Computed values

rock salt InAs (Fm3̄m), nitrogen-for-arsenic substitution, substituted fraction x = 1/16 by PBEsol -> average DOS within approximately ±0.4 eV of the Fermi level 0.451 states/eV per atom
GeSi₆C (Amm2) by r2SCAN+rVV10 -> average DOS within approximately ±0.4 eV of the Fermi level 0.098 states/eV per atom
Ti4Si3Ge (P2/m), As substituting for Si (site 1 of 3), 16.7% As by PBEsol -> average DOS within approximately ±0.4 eV of the Fermi level 0.625 states/eV per atom
AlLa₂Si (Amm2), neutral aluminum interstitial, 48-atom supercell by MS1 -> average DOS within approximately ±0.4 eV of the Fermi level 0.745 states/eV per atom
La₄PoTe₃ (Pm3̄m), neutral missing lanthanum atom (next to 2 Po and 4 Te), 32-atom supercell by LDA+SOC -> average DOS within approximately ±0.4 eV of the Fermi level 0.740 states/eV per atom
Sn₄ZnRh₂ (R3̄m) by PBEsol -> average DOS within approximately ±0.4 eV of the Fermi level 0.439 states/eV per atom
Cu₅AgNi (I4mm), neutral copper antisite on the silver site, 35-atom supercell by HSE06 -> average DOS within approximately ±0.4 eV of the Fermi level 0.290 states/eV per atom
Rh₂LaSrN₂ (P4̄m2) by LDA -> average DOS within approximately ±0.4 eV of the Fermi level 0.396 states/eV per atom
AlNbTiC (P3̄m1) by PBEsol -> average DOS within approximately ±0.4 eV of the Fermi level 0.347 states/eV per atom
rock-salt YSe (Fm-3m), S substituting for Se, 1 in 27 by LDA -> average DOS within approximately ±0.4 eV of the Fermi level 0.461 states/eV per atom
CaSrBa₂ (F4̄3m) by PBEsol -> average DOS within approximately ±0.4 eV of the Fermi level 1.407 states/eV per atom
InZnSc (P6₃mc), neutral missing scandium atom, 36-atom supercell by PBEsol -> average DOS within approximately ±0.4 eV of the Fermi level 0.495 states/eV per atom